DFT results

compound	symmetry	theory	remark	result
rhombohedral ordered Ga0.6Al0.4P0.8Sb0.2	R3m	MACE-MPA-0 (machine-learned potential)	-	Voigt–Reuss–Hill shear modulus 35.90 GPa; polycrystalline Young's modulus (Hill) 93.09 GPa; single-crystal elastic constant C11 126.2 GPa; single-crystal elastic constant C12 49.47 GPa; single-crystal elastic constant C13 47.48 GPa; single-crystal elastic constant C33 146.5 GPa
rhombohedral In2Al5P2As5	R3m	DFT (PBEsol)	-	Voigt–Reuss–Hill shear modulus 36.47 GPa; polycrystalline Young's modulus (Hill) 93.31 GPa; single-crystal elastic constant C11 126.1 GPa; single-crystal elastic constant C12 45.95 GPa
cubic HfRhPdSn	F-43m	PET-OMAD-S (machine-learned potential)	-	Voigt–Reuss–Hill shear modulus 26.88 GPa; polycrystalline Young's modulus (Hill) 76.55 GPa; single-crystal elastic constant C11 175.2 GPa; single-crystal elastic constant C12 163.7 GPa; single-crystal elastic constant C44 64.49 GPa; polycrystalline Poisson's ratio ν (Hill average) 0.424
MgMn2Rh3	P4/mmm	MACE-MPA-0 (machine-learned potential)	-	Voigt–Reuss–Hill shear modulus 73.25 GPa; polycrystalline Young's modulus (Hill) 189.6 GPa; single-crystal elastic constant C11 228.9 GPa; single-crystal elastic constant C12 113.8 GPa; single-crystal elastic constant C13 120.2 GPa; single-crystal elastic constant C33 217.4 GPa
Zr2NiZn3	P63/mmc	PET-OMat-S (machine-learned potential)	-	Voigt–Reuss–Hill shear modulus 52.84 GPa; polycrystalline Young's modulus (Hill) 137.0 GPa; single-crystal elastic constant C11 165.3 GPa; single-crystal elastic constant C12 79.64 GPa; single-crystal elastic constant C13 80.05 GPa; single-crystal elastic constant C33 202.2 GPa
orthorhombic Fe5Pt2PdNi2	Pmmm	PET-OMat-S (machine-learned potential)	-	Voigt–Reuss–Hill shear modulus 94.60 GPa; polycrystalline Young's modulus (Hill) 236.2 GPa; polycrystalline Poisson's ratio ν (Hill average) 0.248; vL (polycrystal) 4.887 km s⁻¹; polycrystalline shear wave velocity 2.829 km s⁻¹; Debye temperature (elastic) 402.3 K
tetragonal BaAl2S4	P4/nbm	SevenNet-l3i5+D3(BJ) (machine-learned potential)	-	Voigt–Reuss–Hill shear modulus 17.83 GPa; polycrystalline Young's modulus (Hill) 45.43 GPa; single-crystal elastic constant C11 52.93 GPa; single-crystal elastic constant C12 17.58 GPa; single-crystal elastic constant C13 19.55 GPa; single-crystal elastic constant C33 92.50 GPa
monoclinic Al2Ga2NPAs2	C2	DFT (r2SCAN)	-	Voigt–Reuss–Hill shear modulus 58.59 GPa; polycrystalline Young's modulus (Hill) 146.5 GPa; ΔE_mix vs. I-42m Ga4NPAs2 and I-42m Al4NPAs2 -2.211 meV/atom; polycrystalline Poisson's ratio ν (Hill average) 0.250; empirical-model Hv 8.847 GPa; vL (polycrystal) 6.369 km s⁻¹
rhombohedral ordered Cs0.75Rb0.25ScS2	R3m	MACE-MPA-0 (machine-learned potential)	-	Voigt–Reuss–Hill shear modulus 25.63 GPa; polycrystalline Young's modulus (Hill) 64.90 GPa; single-crystal elastic constant C11 79.01 GPa; single-crystal elastic constant C12 29.44 GPa; single-crystal elastic constant C13 23.01 GPa; single-crystal elastic constant C33 109.6 GPa
VMnFeCo	F-43m	SevenNet-l3i5 (machine-learned potential)	-	Voigt–Reuss–Hill shear modulus 37.37 GPa; polycrystalline Young's modulus (Hill) 103.5 GPa; single-crystal elastic constant C11 161.4 GPa; single-crystal elastic constant C12 142.6 GPa; single-crystal elastic constant C44 84.65 GPa; polycrystalline Poisson's ratio ν (Hill average) 0.384
hexagonal YRh2Sn	P6_3/mmc	PET-OMAD-S (machine-learned potential)	-	Voigt–Reuss–Hill shear modulus 45.00 GPa; polycrystalline Young's modulus (Hill) 120.8 GPa; single-crystal elastic constant C11 209.6 GPa; single-crystal elastic constant C12 114.9 GPa; single-crystal elastic constant C13 89.78 GPa; single-crystal elastic constant C33 158.0 GPa
orthorhombic HfRh6Al5	Cmmm	SevenNet-0 (machine-learned potential)	-	Voigt–Reuss–Hill shear modulus 42.70 GPa; polycrystalline Young's modulus (Hill) 119.4 GPa; polycrystalline Poisson's ratio ν (Hill average) 0.398; vL (polycrystal) 5.277 km s⁻¹; polycrystalline shear wave velocity 2.171 km s⁻¹; Debye temperature (elastic) 302.0 K
monoclinic SrAl2O4	C2	rigid-ion Morse (force field)	-	Voigt–Reuss–Hill shear modulus 38.64 GPa; polycrystalline Young's modulus (Hill) 98.16 GPa; polycrystalline Poisson's ratio ν (Hill average) 0.270; vL (polycrystal) 5.789 km s⁻¹; polycrystalline shear wave velocity 3.249 km s⁻¹; Debye temperature (elastic) 454.1 K
monoclinic PtAgO2	P2/m	DFT (r2SCAN)	-	Voigt–Reuss–Hill shear modulus 36.12 GPa; polycrystalline Young's modulus (Hill) 99.84 GPa; polycrystalline Poisson's ratio ν (Hill average) 0.382; vL (polycrystal) 4.308 km s⁻¹; polycrystalline shear wave velocity 1.882 km s⁻¹; Debye temperature (elastic) 264.8 K
orthorhombic HfZrNi2Au	Cmmm	PET-OMat-S (machine-learned potential)	-	Voigt–Reuss–Hill shear modulus 58.48 GPa; polycrystalline Young's modulus (Hill) 155.9 GPa; highest zone-center phonon frequency of the computed cell 256.1 cm⁻¹; ΔE_mix vs. P4/mbm Hf2Ni2Au and P4/mbm Zr2Ni2Au 1.703 meV/atom; polycrystalline Poisson's ratio ν (Hill average) 0.333; vL (polycrystal) 4.434 km s⁻¹
Cd2HgS2Se	Imm2	PET-MAD-S 1.6 (machine-learned potential)	-	Voigt–Reuss–Hill shear modulus 13.87 GPa; polycrystalline Young's modulus (Hill) 38.37 GPa; polycrystalline Poisson's ratio ν (Hill average) 0.383; vL (polycrystal) 3.529 km s⁻¹; polycrystalline shear wave velocity 1.536 km s⁻¹; Debye temperature (elastic) 172.7 K
monoclinic Mg2GaAl2	P2/m	PET-MAD-S 1.6 (machine-learned potential)	doubtful	Voigt–Reuss–Hill shear modulus 14.71 GPa; polycrystalline Young's modulus (Hill) 40.45 GPa; polycrystalline Poisson's ratio ν (Hill average) 0.375; vL (polycrystal) 4.872 km s⁻¹; polycrystalline shear wave velocity 2.180 km s⁻¹; Debye temperature (elastic) 276.9 K
hexagonal Y3RhAg2Ga3	P-62m	MACE-MPA-0 (machine-learned potential)	-	Voigt–Reuss–Hill shear modulus 30.80 GPa; polycrystalline Young's modulus (Hill) 81.57 GPa; single-crystal elastic constant C11 113.8 GPa; single-crystal elastic constant C12 56.12 GPa; single-crystal elastic constant C13 63.64 GPa; single-crystal elastic constant C33 101.1 GPa
Nb2AsP	C2	DFT (PBEsol)	-	Voigt–Reuss–Hill shear modulus 109.1 GPa; polycrystalline Young's modulus (Hill) 274.6 GPa; polycrystalline Poisson's ratio ν (Hill average) 0.259
orthorhombic ScBiO4	Cmmm	DFT (r2SCAN)	-	Voigt–Reuss–Hill shear modulus 79.32 GPa; polycrystalline Young's modulus (Hill) 205.2 GPa; polycrystalline Poisson's ratio ν (Hill average) 0.294; vL (polycrystal) 6.306 km s⁻¹; polycrystalline shear wave velocity 3.408 km s⁻¹; Debye temperature (elastic) 483.0 K
triclinic CuSiF6	P-1	DFT (PBEsol)	-	Voigt–Reuss–Hill shear modulus 30.18 GPa; polycrystalline Young's modulus (Hill) 70.60 GPa; largest local spin magnetic moment μ_spin 0.756 μB; polycrystalline Poisson's ratio ν (Hill average) 0.170
orthorhombic Mn2Fe2Co3Ni9	Pmm2	PET-OMat-S (machine-learned potential)	-	Voigt–Reuss–Hill shear modulus 88.03 GPa; polycrystalline Young's modulus (Hill) 225.0 GPa; polycrystalline Poisson's ratio ν (Hill average) 0.278
trigonal CsLiTiF6	P312	PET-MAD-S 1.6 (machine-learned potential)	-	Voigt–Reuss–Hill shear modulus 12.36 GPa; polycrystalline Young's modulus (Hill) 32.39 GPa; single-crystal elastic constant C11 46.51 GPa; single-crystal elastic constant C12 19.42 GPa; single-crystal elastic constant C13 19.34 GPa; single-crystal elastic constant C33 47.25 GPa
monoclinic La2FeMoCu2Al10	C2	SevenNet-l3i5 (machine-learned potential)	-	Voigt–Reuss–Hill shear modulus 24.03 GPa; polycrystalline Young's modulus (Hill) 66.11 GPa; highest zone-center phonon frequency of the computed cell 420.2 cm⁻¹; ΔE_mix vs. Imm2 LaFeCuAl5 and Imm2 LaMoCuAl5 4.253 meV/atom; polycrystalline Poisson's ratio ν (Hill average) 0.375; vL (polycrystal) 5.057 km s⁻¹
BaBiBO4	C2/m	DFT (PBEsol)	-	Voigt–Reuss–Hill shear modulus 26.74 GPa; polycrystalline Young's modulus (Hill) 68.56 GPa; polycrystalline Poisson's ratio ν (Hill average) 0.282; vL (polycrystal) 3.650 km s⁻¹; polycrystalline shear wave velocity 2.011 km s⁻¹
tetragonal Sr4Ag	I4/m	PET-OMat-S (machine-learned potential)	-	Voigt–Reuss–Hill shear modulus 6.31 GPa; polycrystalline Young's modulus (Hill) 16.59 GPa; single-crystal elastic constant C11 21.73 GPa; single-crystal elastic constant C12 13.72 GPa; single-crystal elastic constant C13 7.57 GPa; single-crystal elastic constant C33 33.44 GPa
hexagonal NbVIr6	P-6m2	MACE-MPA-0 (machine-learned potential)	-	Voigt–Reuss–Hill shear modulus 168.0 GPa; polycrystalline Young's modulus (Hill) 432.6 GPa; highest zone-center phonon frequency of the computed cell 205.5 cm⁻¹; ΔE_mix vs. P63/mmc VIr3 and P63/mmc NbIr3 39.40 meV/atom; polycrystalline Poisson's ratio ν (Hill average) 0.287; vL (polycrystal) 5.531 km s⁻¹
rhombohedral In3Te2	R-3m	PET-MAD-S 1.6 (machine-learned potential)	-	Voigt–Reuss–Hill shear modulus 16.53 GPa; polycrystalline Young's modulus (Hill) 42.09 GPa; single-crystal elastic constant C11 54.63 GPa; single-crystal elastic constant C12 18.15 GPa; single-crystal elastic constant C13 22.29 GPa; single-crystal elastic constant C33 43.90 GPa
Cd4Mg3ZnO8	P1	MACE-MPA-0 (machine-learned potential)	-	Voigt–Reuss–Hill shear modulus 29.97 GPa; polycrystalline Young's modulus (Hill) 81.69 GPa; highest zone-center phonon frequency of the computed cell 509.1 cm⁻¹; ΔE_mix vs. Cm CdZnO2 and Cm CdMgO2 -1.801 meV/atom; polycrystalline Poisson's ratio ν (Hill average) 0.363; vL (polycrystal) 5.203 km s⁻¹
AgInSn	F-43m	PET-MAD-S 1.6 (machine-learned potential)	-	Voigt–Reuss–Hill shear modulus 11.19 GPa; polycrystalline Young's modulus (Hill) 31.61 GPa; single-crystal elastic constant C11 76.57 GPa; single-crystal elastic constant C12 52.39 GPa; single-crystal elastic constant C44 10.62 GPa; polycrystalline Poisson's ratio ν (Hill average) 0.413
monoclinic ordered Cs0.5Rb1.5PdSe2	Cm	DFT (r2SCAN)	-	Voigt–Reuss–Hill shear modulus 13.13 GPa; polycrystalline Young's modulus (Hill) 34.30 GPa; ΔE_mix vs. Immm Rb2PdSe2 and Immm Cs2PdSe2 4.889 meV/atom; polycrystalline Poisson's ratio ν (Hill average) 0.306; vL (polycrystal) 3.062 km s⁻¹; polycrystalline shear wave velocity 1.620 km s⁻¹
monoclinic MgB2F8	C2/m	SevenNet-l3i5+D3(BJ) (machine-learned potential)	-	Voigt–Reuss–Hill shear modulus 18.08 GPa; polycrystalline Young's modulus (Hill) 43.39 GPa; polycrystalline Poisson's ratio ν (Hill average) 0.200